DFT results

When a 5-layer stack of WSe2 in AbA BcB CaC BcB CaC stacking (stacking order: bottom → top, anions: uppercase) is calculated with rev-vdW-DF2 (remark: not checked against measurements), the Δz between the facing atomic planes of layers 1 and 2 (bottom layer = 1) is 3.184 Å, the Δz between the facing atomic planes of layers 2 and 3 (bottom layer = 1) is 3.184 Å, the Δz between the facing atomic planes of layers 3 and 4 (bottom layer = 1) is 3.186 Å and the Δz between the facing atomic planes of layers 4 and 5 (bottom layer = 1) is 3.186 Å.

We ran rev-vdW-DF2 on a 5-layer stack of BN in Ab Bc Cb Bc Cb stacking (stacking order: bottom → top, anions: uppercase) (remark: not checked against measurements) and found that its Δz between the facing atomic planes of layers 1 and 2 (bottom layer = 1) is 3.273 Å, its Δz between the facing atomic planes of layers 2 and 3 (bottom layer = 1) is 3.275 Å, its Δz between the facing atomic planes of layers 3 and 4 (bottom layer = 1) is 3.271 Å and its Δz between the facing atomic planes of layers 4 and 5 (bottom layer = 1) is 3.284 Å.

When a 5-layer stack of MoS2 in AbA CaC BcB CaC AbA stacking (stacking order: bottom → top, anions: uppercase) is calculated with LDA (remark: not checked against measurements), the Δz between the facing atomic planes of layers 1 and 2 (bottom layer = 1) is 2.890 Å, the Δz between the facing atomic planes of layers 2 and 3 (bottom layer = 1) is 2.900 Å, the Δz between the facing atomic planes of layers 3 and 4 (bottom layer = 1) is 2.900 Å and the Δz between the facing atomic planes of layers 4 and 5 (bottom layer = 1) is 2.890 Å.

When a 5-layer stack of WS2 in AbA BcB CaC AcA CbC stacking (stacking order: bottom → top, anions: uppercase) is calculated with optB86b-vdW (remark: not checked against measurements), the Δz between the facing atomic planes of layers 1 and 2 (bottom layer = 1) is 3.067 Å, the Δz between the facing atomic planes of layers 2 and 3 (bottom layer = 1) is 3.066 Å, the Δz between the facing atomic planes of layers 3 and 4 (bottom layer = 1) is 3.074 Å and the Δz between the facing atomic planes of layers 4 and 5 (bottom layer = 1) is 3.068 Å.